Calculations on the reaction Co(acac)3* → Co(CH3C(O)CHC(CH2)O)(acac)2* + H* on Co/Si-terminated CoSi(100) precovered with 10.2 H per nm² (1.56 nm² cell, acac: acetylacetonate) with rev-vdW-DF2 (remark: this method missed its lab check on clean surfaces' barriers; it binds differently on the clean surface) yield an E_TS(covered) − E_TS(clean), both relative to the gas phase of 1.82 eV.
Calculations on the reaction SiH4* + Br* → SiH3* + HBr* on Si-terminated tetragonal MoSi2(112) precovered with 6.5 Br per nm² (cell cross-section 1.24 nm^2) with optB88-vdW//rev-vdW-DF2 (remark: the same calculation in rev-vdW-DF2 missed its lab check on clean surfaces' barriers; the layer has a lower arrangement that the search missed; the surface itself rearranges; the layer rearranges into a higher form than its reference, and a lower one may exist) yield an E_TS(covered) − E_TS(clean), both relative to the gas phase of 1.29 eV.
With RPBE//rev-vdW-DF2, we obtain for the reaction Ru(C6H6)(chd)* → Ru(chd)* + C6H6* on Al-terminated RuAl(100) precovered with 14.9 Al per nm² (1.61 nm² cell, chd: 1,3-cyclohexadiene) (remark: the barrier may be too high, as the path starts above the reactants' lowest state; the layer is metastable; DFT didn't follow the whole path; the clean surface's value is doubtful) an E_TS(covered) − E_TS(clean), both relative to the gas phase of 0.06 eV.
Calculations on the reaction Ru(cymene)(chd)* → Ru(chd)* + cymene* on Ru(0001) precovered with 3.8 NH per nm² (1.59 nm² cell, chd: 1,3-cyclohexadiene, cymene: p-cymene) with optB88-vdW//rev-vdW-DF2 (remark: the same calculation in rev-vdW-DF2 missed its lab check on clean surfaces' barriers; the clean surface's value is doubtful; DFT didn't follow the whole path; the saddle is mainly another motion than the bond's breaking; it binds differently on the clean surface) yield an E_TS(covered) − E_TS(clean), both relative to the gas phase of 0.69 eV.
With r2SCAN+rVV10//rev-vdW-DF2, we obtain for HCHO* → HCO* + H*, Ir(111), 2.5 Me-amd nm⁻² precoverage (1.61 nm² cell, Me-amd: N,N'-dimethylacetamidinate) (remark: the same calculation in rev-vdW-DF2 missed its lab check on clean surfaces' barriers; the clean surface's value is doubtful; the clean surface's cell may differ in width) an E_TS(covered) − E_TS(clean), both relative to the gas phase of -0.10 eV.
Calculations on the elementary step WOF4* → WF4* + O* on tetragonal WSi2(112) (Si termination) with N(CH3)2 pre-adsorbed at 3.2 per nm² (cell cross-section 1.24 nm^2) with rev-vdW-DF2 (remark: this method missed its lab check on clean surfaces' barriers; the barrier may be too high, as the path starts above the reactants' lowest state; the surface itself rearranges; a lower path, on which other bonds change too, may exist; only an estimate, as no saddle converged; the clean surface's value is doubtful; further bonds break past the saddle) yield an E_TS(covered) − E_TS(clean), both relative to the gas phase of -0.67 eV.
Calculations on the reaction Rh(MeCp)(chd)* → Rh(cyclo[CH2CHCHCHCHCH])(MeCp)* + H* on Rh(211) precovered with 7.3 CO per nm² (1.78 nm² cell, chd: 1,3-cyclohexadiene) with RPBE//rev-vdW-DF2 (remark: the barrier may be too low, as DFT didn't follow the whole path; the clean surface's value is doubtful) yield an E_TS(covered) − E_TS(clean), both relative to the gas phase of 1.99 eV.
Calculations on the reaction H2* → 2 H* on Si-terminated NiSi2(111) precovered with 13.0 Si per nm² (cell cross-section 1.15 nm^2) with rev-vdW-DF2 (remark: this method missed its lab check on clean surfaces' barriers; the surface itself rearranges; it binds differently on the clean surface) yield an E_TS(covered) − E_TS(clean), both relative to the gas phase of -0.24 eV.
Calculations on the reaction Co(tmeda)Cl2* → Co(tmeda)Cl* + Cl* on Si-terminated CoSi2(111) precovered with 2.7 N(CH3)2 per nm² (1.49 nm² cell, tmeda: tetramethylethylenediamine) with r2SCAN+rVV10//rev-vdW-DF2 (remark: the same calculation in rev-vdW-DF2 missed its lab check on clean surfaces' barriers; the clean surface was searched harder than the layer; only an estimate, as no saddle converged; it binds differently on the clean surface) yield an E_TS(covered) − E_TS(clean), both relative to the gas phase of 0.85 eV.
With RPBE//rev-vdW-DF2, we obtain for the reaction Sc(Me-amd)Cp2* → Sc(CH3NC(CH3)NCH2)Cp2* + H* on Al/Sc-terminated Al3Sc(111) precovered with 2.5 CH3CH(CH2)CH3 per nm² (2.03 nm² cell, Me-amd: N,N'-dimethylacetamidinate) an E_TS(covered) − E_TS(clean), both relative to the gas phase of 0.77 eV.
Calculations on the reaction Mo((CH3)3CN)2(N(CH3)2)2* → Mo(CH3C(CH2)(CH3)N)((CH3)3CN)(N(CH3)2)2* + H* on Mo(321) precovered with 3.0 N(CH3)2 per nm² (cell cross-section 1.67 nm^2) with rev-vdW-DF2 (remark: this method missed its lab check on clean surfaces' barriers; it binds differently on the clean surface) yield an E_TS(covered) − E_TS(clean), both relative to the gas phase of 4.01 eV.
With optB88-vdW//rev-vdW-DF2, we obtain for NbBr5* → NbBr4* + Br* on Cl-precovered, Si-terminated NbSi2(10-12) (7.8 Cl/nm²) (cell cross-section 1.53 nm^2) (remark: the same calculation in rev-vdW-DF2 missed its lab check on clean surfaces' barriers; the layer has a lower arrangement that the search missed; the surface itself rearranges; the layer rearranges into a higher form than its reference, and a lower one may exist; it binds differently on the clean surface) an E_TS(covered) − E_TS(clean), both relative to the gas phase of 2.52 eV.
With optB88-vdW//rev-vdW-DF2, we obtain for the elementary step SiH3N(CH3)2* → N(CH3)2* + SiH3* on Ru/Si-terminated RuSi(110) in the CsCl structure, precovered with 14.4 Si nm⁻² (cell cross-section 0.97 nm^2) (remark: the same calculation in rev-vdW-DF2 missed its lab check on clean surfaces' barriers; it binds differently on the clean surface) an E_TS(covered) − E_TS(clean), both relative to the gas phase of 0.74 eV.
With optB88-vdW//rev-vdW-DF2, we obtain for the reaction Cu(P(CH3)3)(acac)* + H* → Cu(P(CH3)3)* + Hacac* on Al-terminated θ-CuAl2(001) precovered with 16.4 H per nm² (1.83 nm² cell, Hacac: acetylacetone (enol), acac: acetylacetonate) (remark: the same calculation in rev-vdW-DF2 missed its lab check on clean surfaces' barriers; the barrier may be far too high, as the path may not begin at the reactant's lowest pose; the surface itself rearranges; the layer rearranges into a higher form than its reference, and a lower one may exist; may include a further rebuilding of the surface; the clean surface was searched harder than the layer; only an estimate, as no saddle converged; the clean surface's cell may differ in width; the clean surface's value is doubtful) an E_TS(covered) − E_TS(clean), both relative to the gas phase of 2.18 eV.
Calculations on hydrogen transfer to the surface (Si3H8* → SiH3SiHSiH3* + H*) on Si-terminated Mo3Si(110) with an initial Si adatom density of 8.9 nm⁻² (cell cross-section 1.35 nm^2) with optB88-vdW//rev-vdW-DF2 (remark: the same calculation in rev-vdW-DF2 missed its lab check on clean surfaces' barriers; the barrier may be too low, as DFT didn't follow the whole path; it binds differently on the clean surface) yield an E_TS(covered) − E_TS(clean), both relative to the gas phase of 1.20 eV.
Calculations on the reaction Al(CH3)* → Al* + CH3* on Al-terminated Al3Ti(110) precovered with 10.7 C per nm² (cell cross-section 1.4 nm^2) with rev-vdW-DF2 (remark: this method missed its lab check on clean surfaces' barriers; the layer has a lower arrangement that the search missed; the saddle has no imaginary mode on a rigid slab; the surface itself rearranges; may include a further rebuilding of the surface) yield an E_TS(covered) − E_TS(clean), both relative to the gas phase of -1.45 eV.
Calculations on the Al(CH3)2–H bond-breaking step AlH(CH3)2* → Al(CH3)2* + H* on Al-terminated Al3Ta(110) with 8.6 CH3O nm⁻² preadsorbed (cell cross-section 1.4 nm^2) with RPBE//rev-vdW-DF2 (remark: the layer has a lower arrangement that the search missed; the surface itself rearranges; the layer rearranges into a higher form than its reference, and a lower one may exist; the barrier may be too low, as DFT didn't follow the whole path; it binds differently on the clean surface) yield an E_TS(covered) − E_TS(clean), both relative to the gas phase of 1.80 eV.
Calculations on the reaction Ni(CH2CHCH2)(Cp)* → Ni(Cp)* + CH2CHCH2* on Ni/Si-terminated NiSi(111) precovered with 2.6 N(CH3)2 per nm² (cell cross-section 1.16 nm^2) with optB88-vdW//rev-vdW-DF2 (remark: the same calculation in rev-vdW-DF2 missed its lab check on clean surfaces' barriers; the barrier may be too high, as the path starts above the reactants' lowest state; the layer rearranges into a higher form than its reference, and a lower one may exist; it binds differently on the clean surface) yield an E_TS(covered) − E_TS(clean), both relative to the gas phase of 0.96 eV.
With r2SCAN+rVV10//rev-vdW-DF2, we obtain for the reaction SiH3N(CH3)2* → N(CH3)2* + SiH3* on Si-terminated IrSi(011) (axes b < a < c) precovered with 5.1 F per nm² (cell cross-section 1.57 nm^2) (remark: the same calculation in rev-vdW-DF2 missed its lab check on clean surfaces' barriers; the surface itself rearranges; only an estimate, as no saddle converged; the clean surface's value is doubtful) an E_TS(covered) − E_TS(clean), both relative to the gas phase of 1.12 eV.
With RPBE//rev-vdW-DF2, we obtain for the reaction SiH2I2* → SiH2I* + I* on Si-terminated TaSi2(10-12) precovered with 9.2 Cl per nm² (1.53 nm² cell) (remark: the layer has a lower arrangement that the search missed; the barrier may be too high, as the path starts above the reactants' lowest state; the surface itself rearranges; counts from the reactant's rearranged layer; the top may be too high, as its layer is in a higher form than the reactant's; may include a further rebuilding of the surface; the layer is metastable; DFT didn't follow the whole path; it binds differently on the clean surface) an E_TS(covered) − E_TS(clean), both relative to the gas phase of 3.99 eV.
Calculations on the reaction Si2H6* → SiH3SiH2* + H* on Si-terminated C54-TiSi2(111) precovered with 3.9 (Cp) per nm² (cell cross-section 1.82 nm^2) with optB88-vdW//rev-vdW-DF2 (remark: the same calculation in rev-vdW-DF2 missed its lab check on clean surfaces' barriers; the layer has a lower arrangement that the search missed; the saddle has no imaginary mode on a rigid slab; getting through the layer probably has a higher barrier; it binds differently on the clean surface; the clean surface's cell may differ in width) yield an E_TS(covered) − E_TS(clean), both relative to the gas phase of 0.93 eV.
With optB88-vdW//rev-vdW-DF2, we obtain for Rh(CH2CHCH2)(CO)2* → Rh(CH2CCH2)(CO)2* + H* on Si-terminated RhSi(011) (MnP type, b < a < c) with 7.6 I nm⁻² preadsorbed (cell cross-section 1.58 nm^2) (remark: the same calculation in rev-vdW-DF2 missed its lab check on clean surfaces' barriers; it binds differently on the clean surface) an E_TS(covered) − E_TS(clean), both relative to the gas phase of 3.26 eV.
Calculations on AlCl(ads) → Al(ads) + Cl(ads) on RhAl(110) (Al/Rh termination) with 8.9 O nm⁻² preadsorbed (cell cross-section 1.01 nm^2) with optB88-vdW//rev-vdW-DF2 (remark: the same calculation in rev-vdW-DF2 missed its lab check on clean surfaces' barriers; the saddle has no imaginary mode on a rigid slab; the surface itself rearranges; the layer rearranges into a higher form than its reference, and a lower one may exist; may include a further rebuilding of the surface) yield an E_TS(covered) − E_TS(clean), both relative to the gas phase of -0.93 eV.